Compound & Method & Remark & Result & measured \\
\hline
Fm-3m BaO(100) on Cmc21 BaMgF4(010) & r2SCAN+rVV10 with HSE06 band edges & - & valence band discontinuity ΔE$_v$ (positive if higher in BaO) 5.17 eV; conduction band discontinuity ΔE$_c$ (positive if higher in BaO) -1.06 eV & - \\
PbFCl-type BaHCl (101) grown on PbFCl-type BaHBr (101), fit 4 & r2SCAN+rVV10 with HSE06 band edges & - & valence band discontinuity ΔE$_v$ (positive if higher in BaHCl) -0.488 eV; conduction band discontinuity ΔE$_c$ (positive if higher in BaHCl) -0.134 eV & - \\
orthorhombic ThS$_2$ (001) grown on orthorhombic AlTaO$_4$ (010) & r2SCAN+rVV10 with HSE06 band edges & - & valence band discontinuity ΔE$_v$ (positive if higher in ThS$_2$) 2.75 eV; conduction band discontinuity ΔE$_c$ (positive if higher in ThS$_2$) -0.588 eV & - \\
orthorhombic YF$_3$ (111) grown on tetragonal SnO$_2$ (100) & r2SCAN+rVV10 with HSE06 band edges & - & valence band discontinuity ΔE$_v$ (positive if higher in YF$_3$) -1.78 eV; conduction band discontinuity ΔE$_c$ (positive if higher in YF$_3$) 5.68 eV & - \\
rock-salt NaI (110) grown on orthorhombic Ca$_2$SnO$_4$ (010), fit 2 & r2SCAN+rVV10 with HSE06 band edges & - & valence band discontinuity ΔE$_v$ (positive if higher in NaI) 1.40 eV; conduction band discontinuity ΔE$_c$ (positive if higher in NaI) 1.40 eV & - \\
tetragonal AgAlS$_2$ (110) grown on rhombohedral TlBiS$_2$ (01-12) & r2SCAN+rVV10 with HSE06 band edges & - & valence band discontinuity ΔE$_v$ (positive if higher in AgAlS$_2$) -0.931 eV; conduction band discontinuity ΔE$_c$ (positive if higher in AgAlS$_2$) 1.86 eV & - \\
trigonal GeO$_2$ (10-10) grown on monoclinic Ta$_2$O$_5$ (100) & r2SCAN+rVV10 with HSE06 band edges & - & valence band discontinuity ΔE$_v$ (positive if higher in GeO$_2$) -1.29 eV; conduction band discontinuity ΔE$_c$ (positive if higher in GeO$_2$) -0.544 eV & - \\
hexagonal PbI$_2$ (0001) grown on SnSe (100) [Pnma] & r2SCAN+rVV10 with HSE06 band edges & - & valence band discontinuity ΔE$_v$ (positive if higher in PbI$_2$) -1.80 eV; conduction band discontinuity ΔE$_c$ (positive if higher in PbI$_2$) -0.583 eV & - \\
F-43m GaSb(111)A on P63/mmc SrCuAs(0001), fit 2 & r2SCAN+rVV10 with HSE06 band edges & - & valence band discontinuity ΔE$_v$ (positive if higher in GaSb) -0.340 eV; conduction band discontinuity ΔE$_c$ (positive if higher in GaSb) -0.250 eV & - \\
F-43m BAs(110) on Ia-3 Sc2O3(100), fit 2 & r2SCAN+rVV10 with HSE06 band edges & - & valence band discontinuity ΔE$_v$ (positive if higher in BAs) 3.49 eV; conduction band discontinuity ΔE$_c$ (positive if higher in BAs) -0.442 eV & - \\
SiO$_2$ (101) [P4$_1$2$_1$2] grown on rhombohedral Ga$_2$O$_3$ (0001) & r2SCAN+rVV10 with HSE06 band edges & - & valence band discontinuity ΔE$_v$ (positive if higher in SiO$_2$) 0.352 eV; conduction band discontinuity ΔE$_c$ (positive if higher in SiO$_2$) 3.27 eV & the interface of SiO2 with Ga2O3: valence band offset 1.23 eV (Ga2O3's edge is the higher, ALD-deposited SiO2 film, XPS), conduction band offset 3.1 eV (SiO2's edge is the higher, single crystal, SiO2 by PECVD, XPS Kraut method) \\
rhombohedral YOF (0001) grown on rhombohedral Al$_4$C$_3$ (0001) & r2SCAN+rVV10 with HSE06 band edges & - & valence band discontinuity ΔE$_v$ (positive if higher in YOF) -3.59 eV; conduction band discontinuity ΔE$_c$ (positive if higher in YOF) 0.926 eV & - \\
cubic RbBr (100) grown on rhombohedral RbTmO$_2$ (0001) & r2SCAN+rVV10 with HSE06 band edges & 4f levels left out & valence band discontinuity ΔE$_v$ (positive if higher in RbBr) -4.20 eV; conduction band discontinuity ΔE$_c$ (positive if higher in RbBr) -3.96 eV & - \\
hexagonal ZnO (11-20) grown on orthorhombic Ta$_3$N$_5$ (110) & r2SCAN+rVV10 with HSE06 band edges & - & valence band discontinuity ΔE$_v$ (positive if higher in ZnO) -0.707 eV; conduction band discontinuity ΔE$_c$ (positive if higher in ZnO) -0.421 eV & - \\
trigonal SiO$_2$ (10-11) grown on tetragonal InGaAs$_2$ (100) [zincblende (110)], fit 2 & r2SCAN+rVV10 with HSE06 band edges & - & valence band discontinuity ΔE$_v$ (positive if higher in SiO$_2$) -3.52 eV; conduction band discontinuity ΔE$_c$ (positive if higher in SiO$_2$) 3.78 eV & - \\
cubic NaCl (100) grown on hexagonal WSe$_2$ (0001) & r2SCAN+rVV10 with HSE06 band edges & - & valence band discontinuity ΔE$_v$ (positive if higher in NaCl) -2.48 eV; conduction band discontinuity ΔE$_c$ (positive if higher in NaCl) 2.79 eV & - \\
Cmcm CaSO4(100) on I41/amd CaCrO4(100) & r2SCAN+rVV10 with HSE06 band edges & - & valence band discontinuity ΔE$_v$ (positive if higher in CaSO$_4$) -0.185 eV; conduction band discontinuity ΔE$_c$ (positive if higher in CaSO$_4$) 4.47 eV & - \\
cubic BaZrO$_3$ (110) grown on tetragonal CuAlS$_2$ (110) & r2SCAN+rVV10 with HSE06 band edges & - & valence band discontinuity ΔE$_v$ (positive if higher in BaZrO$_3$) -2.27 eV; conduction band discontinuity ΔE$_c$ (positive if higher in BaZrO$_3$) -0.723 eV & - \\
I41/amd HfSiO4(110) on P42/mnm TiO2(100), fit 2 & r2SCAN+rVV10 with HSE06 band edges & - & valence band discontinuity ΔE$_v$ (positive if higher in HfSiO$_4$) -0.808 eV; conduction band discontinuity ΔE$_c$ (positive if higher in HfSiO$_4$) 3.11 eV & - \\
Fm-3m CsF(100) on R-3m CuRhO2(01-12) & r2SCAN+rVV10 with HSE06 band edges & - & valence band discontinuity ΔE$_v$ (positive if higher in CsF) -3.56 eV; conduction band discontinuity ΔE$_c$ (positive if higher in CsF) 1.49 eV & - \\
hexagonal AlN (11-20) grown on cubic BeSe (110) & r2SCAN+rVV10 with HSE06 band edges & - & valence band discontinuity ΔE$_v$ (positive if higher in AlN) -2.21 eV; conduction band discontinuity ΔE$_c$ (positive if higher in AlN) 0.0937 eV & - \\
trirutile MgSb$_2$O$_6$ (100) grown on cubic GaN (100), fit 2 & r2SCAN+rVV10 with HSE06 band edges & - & valence band discontinuity ΔE$_v$ (positive if higher in MgSb$_2$O$_6$) -1.07 eV; conduction band discontinuity ΔE$_c$ (positive if higher in MgSb$_2$O$_6$) -0.801 eV & - \\
trigonal MgO$_2$H$_2$ (0001) grown on SiC (110) [F-43m], fit 3 & r2SCAN+rVV10 with HSE06 band edges & - & valence band discontinuity ΔE$_v$ (positive if higher in MgO$_2$H$_2$) -1.39 eV; conduction band discontinuity ΔE$_c$ (positive if higher in MgO$_2$H$_2$) 2.93 eV & - \\
double perovskite Ca$_3$WO$_6$ (010) grown on cubic SiGe (110) & r2SCAN+rVV10 with HSE06 band edges & - & valence band discontinuity ΔE$_v$ (positive if higher in Ca$_3$WO$_6$) -4.16 eV; conduction band discontinuity ΔE$_c$ (positive if higher in Ca$_3$WO$_6$) -0.547 eV & - \\
cubic CdSe (110) grown on monoclinic HfS$_3$ (001) & r2SCAN+rVV10 with HSE06 band edges & - & valence band discontinuity ΔE$_v$ (positive if higher in CdSe) 0.547 eV; conduction band discontinuity ΔE$_c$ (positive if higher in CdSe) -0.00101 eV & - \\
rock-salt CdO (100) grown on orthorhombic Ca$_2$SnO$_4$ (101) & r2SCAN+rVV10 with HSE06 band edges & - & valence band discontinuity ΔE$_v$ (positive if higher in CdO) 0.759 eV; conduction band discontinuity ΔE$_c$ (positive if higher in CdO) -2.84 eV & - \\
cubic Xe (100) grown on orthorhombic CaNb$_2$O$_4$ (100) & r2SCAN+rVV10 with HSE06 band edges & - & valence band discontinuity ΔE$_v$ (positive if higher in Xe) -4.90 eV; conduction band discontinuity ΔE$_c$ (positive if higher in Xe) -0.0215 eV & - \\
cubic InSb (110) grown on cubic CaTe (100) & r2SCAN+rVV10 with HSE06 band edges & - & valence band discontinuity ΔE$_v$ (positive if higher in InSb) 0.779 eV; conduction band discontinuity ΔE$_c$ (positive if higher in InSb) -1.16 eV & - \\
P4/nmm BaHCl(001) on R-3m SrZrN2(10-14) & r2SCAN+rVV10 with HSE06 band edges & - & valence band discontinuity ΔE$_v$ (positive if higher in BaHCl) -2.67 eV; conduction band discontinuity ΔE$_c$ (positive if higher in BaHCl) 0.612 eV & - \\
tetragonal TmOI (001) grown on cubic SrTiO$_3$ (100) & r2SCAN+rVV10 with HSE06 band edges & 4f levels left out & valence band discontinuity ΔE$_v$ (positive if higher in TmOI) -0.306 eV; conduction band discontinuity ΔE$_c$ (positive if higher in TmOI) 0.372 eV & - \\
Fm-3m Ar(100) on Cmc21 BaZnF4(110), fit 2 & r2SCAN+rVV10 with HSE06 band edges & - & valence band discontinuity ΔE$_v$ (positive if higher in Ar) -2.29 eV; conduction band discontinuity ΔE$_c$ (positive if higher in Ar) 0.958 eV & - \\
Fm-3m SrO(100) on P21/m PbTi3O7(100) & r2SCAN+rVV10 with HSE06 band edges & - & valence band discontinuity ΔE$_v$ (positive if higher in SrO) -0.191 eV; conduction band discontinuity ΔE$_c$ (positive if higher in SrO) 1.30 eV & - \\